[harmonic transition-state theory on optB88-vdW//rev-vdW-DF2] reaction SiH4* + I* → SiH3* + HI* on Si-terminated ZrSi2(021) (axes c < a < b) (remark: the same calculation in rev-vdW-DF2 missed its lab check on barriers): lg(kf/s⁻¹) at 200 °C, site-normalised, unit coverages = -5.0, lg(kf/s⁻¹) at 300 °C, site-normalised, unit coverages = -2.1, lg(kf/s⁻¹) at 400 °C, site-normalised, unit coverages = 0.0, 300 °C reverse rate constant per site at unit coverages, log10(k/s⁻¹) = 3.9
[harmonic transition-state theory on rev-vdW-DF2] the reaction Al(CH3)F2* → AlF2* + CH3* on Al-terminated Al3Ta(110) (remark: this method missed its lab check on barriers): log10 kf(200 °C) in s⁻¹ = 2.5, log10 kf(300 °C) in s⁻¹ = 4.3, log10 kf(400 °C) in s⁻¹ = 5.5, 300 °C reverse rate constant per site at unit coverages, log10(k/s⁻¹) = 10.9, log10 of the probability of reaction per surface impingement from the gas at 300 °C = 0.0
[harmonic transition-state theory on RPBE//rev-vdW-DF2] Rh(CH₂CHCHCH₂)* + O* → Rh(CH₂CHCCH₂)* + OH* step on the (111) surface of Rh: lg(kf/s⁻¹) at 200 °C, site-normalised, unit coverages = -1.8, lg(kf/s⁻¹) at 300 °C, site-normalised, unit coverages = 0.8, lg(kf/s⁻¹) at 400 °C, site-normalised, unit coverages = 2.6, 300 °C reverse rate constant per site at unit coverages, log10(k/s⁻¹) = 5.0
[harmonic transition-state theory on rev-vdW-DF2] scission of CH₃CH(CH₃)NC(CH₃)NC(CH₂)CH₃* into CH₃C(CH₂)NC(CH₃)NC(CH₃)CH₃* and H* on the (100) face of the δ phase of Ni₂Si terminated by Ni (axes b < a < c) (remark: this method missed its lab check on barriers): log10 kf(200 °C) in s⁻¹ = 4.2, log10 kf(300 °C) in s⁻¹ = 5.8, log10 kf(400 °C) in s⁻¹ = 6.9, 300 °C reverse rate constant per site at unit coverages, log10(k/s⁻¹) = 7.6
[harmonic transition-state theory on optB88-vdW//rev-vdW-DF2] ring cleavage of surface-bound cyclo[CCHCHCHCHCH] to give the open-chain species CHCHCHCHCHC* on Ni(111) (remark: the same calculation in rev-vdW-DF2 missed its lab check on barriers): log10 kf(200 °C) in s⁻¹ = 5.8, log10 kf(300 °C) in s⁻¹ = 7.1, log10 kf(400 °C) in s⁻¹ = 8.0, log10 of the reverse rate constant in s⁻¹ at 300 °C = 8.6
[harmonic transition-state theory on r²SCAN+rVV10//rev-vdW-DF2] the reaction CH2NH2* → CHNH2* + H* on Si/Ti-terminated C54-TiSi2(131) (axes a < b < c) (remark: the same calculation in rev-vdW-DF2 missed its lab check on barriers): log10 kf(200 °C) in s⁻¹ = 4.7, log10 kf(300 °C) in s⁻¹ = 6.1, log10 kf(400 °C) in s⁻¹ = 7.1, 300 °C reverse rate constant per site at unit coverages, log10(k/s⁻¹) = 6.2
[harmonic transition-state theory on optB88-vdW//rev-vdW-DF2] CH₃C(CH)NH(a) → CH₃C(CH)N(a) + H(a) on the Si-terminated (111) face of CoSi₂ (remark: the same calculation in rev-vdW-DF2 missed its lab check on barriers): log10 kf(200 °C) in s⁻¹ = 1.7, log10 kf(300 °C) in s⁻¹ = 3.6, log10 kf(400 °C) in s⁻¹ = 5.0, 300 °C reverse rate constant per site at unit coverages, log10(k/s⁻¹) = 5.3
[harmonic transition-state theory on optB88-vdW//rev-vdW-DF2] the reaction SiClCH3* → CH3* + SiCl* on Si-terminated TiSi(210) (axes b < c < a) (remark: the same calculation in rev-vdW-DF2 missed its lab check on barriers): log10 kf(200 °C) in s⁻¹ = 0.6, log10 kf(300 °C) in s⁻¹ = 2.8, log10 kf(400 °C) in s⁻¹ = 4.3, 300 °C reverse rate constant per site at unit coverages, log10(k/s⁻¹) = 9.4
[harmonic transition-state theory on r²SCAN+rVV10//rev-vdW-DF2] reaction Ti(NH3)CpCl3* → Ti(NH3)CpCl2* + Cl* on N/Ti-terminated TiN(100) (remark: the same calculation in rev-vdW-DF2 missed its lab check on barriers): log10 kf(200 °C) in s⁻¹ = 7.5, log10 kf(300 °C) in s⁻¹ = 8.5, log10 kf(400 °C) in s⁻¹ = 9.2, 300 °C reverse rate constant per site at unit coverages, log10(k/s⁻¹) = 10.6
[harmonic transition-state theory on r²SCAN+rVV10//rev-vdW-DF2] the reaction CCN* → CN* + C* on Al/Co-terminated CoAl(110) (remark: the same calculation in rev-vdW-DF2 missed its lab check on barriers; the slab's lower magnetic state isn't used): log10 kf(200 °C) in s⁻¹ = 1.0, log10 kf(300 °C) in s⁻¹ = 3.1, log10 kf(400 °C) in s⁻¹ = 4.5, 300 °C reverse rate constant per site at unit coverages, log10(k/s⁻¹) = -3.6
[harmonic transition-state theory on rev-vdW-DF2] reaction H2* + O* → OH* + H* on Ru/Si-terminated CsCl-type RuSi(110) (remark: this method missed its lab check on barriers): lg(kf/s⁻¹) at 200 °C, site-normalised, unit coverages = 4.9, lg(kf/s⁻¹) at 300 °C, site-normalised, unit coverages = 6.3, lg(kf/s⁻¹) at 400 °C, site-normalised, unit coverages = 7.2, 300 °C reverse rate constant per site at unit coverages, log10(k/s⁻¹) = 5.5
[harmonic transition-state theory on optB88-vdW//rev-vdW-DF2] CHCHCC* dissociation into C₂H₂* and C2* on the Al/Ir-terminated IrAl(110) surface (remark: the same calculation in rev-vdW-DF2 missed its lab check on barriers): log10 kf(200 °C) in s⁻¹ = -1.5, log10 kf(300 °C) in s⁻¹ = 1.0, log10 kf(400 °C) in s⁻¹ = 2.8, 300 °C reverse rate constant per site at unit coverages, log10(k/s⁻¹) = -0.4